Calculated properties

Formula  Space group  Case  Functional  Remark  Net spin moment of the cell [μB]  Largest spin moment on one atom [μB]
ordered VCl$_{1.5}$Br$_{1.5}$  -  S at the Cl position in a sheet, 16.7% S  PBE  -  7  1.720
MoZnSr$_{2}$O$_{6}$  I4/m  neutral O vacancy defect (6-fold site), 30-atom cell  r2SCAN+D3(BJ)-ATM  -  2  0.474
ordered Si$_{0.5}$Ge$_{0.5}$  Pmc2$_{1}$  neutral Si vacancy defect (next to 2 Ge and 2 Si), 24-atom cell  PBE  -  0.091  0.009
ordered SrHf$_{0.5}$Ti$_{0.5}$O$_{3}$  I4/m  Bi at the Hf position, 1 in 4  PBE+rVV10L  doubtful  0.109  0.019
ordered In$_{0.5}$Al$_{0.5}$P$_{0.5}$As$_{0.5}$  Pmm2  S at the As position, 12.5% S  PBE  doubtful: the moment doesn't fit the electron count, so bands are partly filled on this k-mesh  0.774  0.046
Li$_{4}$H$_{3}$O$_{3}$Br  P2$_{1}$/m  Co at the Li position (site 1 of 3), 12.5% Co  SCAN  -  2  1.718
Li$_{4}$NH (lithium nitride hydride)  C2/c  O at the N position, 1 in 4  r2SCAN+D3(BJ)  -  0.996  0.023
ordered In$_{0.5}$Ga$_{0.5}$AlSe$_{3}$  P1  Ti at the Al position (site 1 of 2), 25% Ti  PBE  -  1  0.815
ferroelectric lithium metatantalate  R3c  neutral Li vacancy defect, 40-atom cell  PBEsol  -  0.999  0.106
ordered Cd$_{0.75}$Zn$_{0.25}$Se  P3m1  As at the Se position (site 1 of 4), 6.25% As  HSE06  doubtful  0.000  0.000
Ni$_{3}$TeO$_{6}$ (trinickel tellurate)  R3  vanadium at the Te position, 1 in 4  PBEsol  not the ground state; doubtful  21  1.546
GaAlO3  P1  neutral Ga vacancy (6-fold site), 30-atom cell  LDA  -  3  0.463